{"formula": "Mo9NbW2", "sg": "Immm, no. 71", "xc": "LDA", "remark": "doubtful: it includes the strain energy of another functional's geometry", "mixing energy relative to NbMo3 and WMo3 in the Immm structure [meV per atom]": -4.741}
{"formula": "ordered NbW0.5Mo4.5", "sg": "Immm, no. 71", "xc": "r²SCAN+SOC", "remark": "doubtful", "mixing energy relative to NbMo3 and WMo3 in the Immm structure [meV per atom]": -3.029}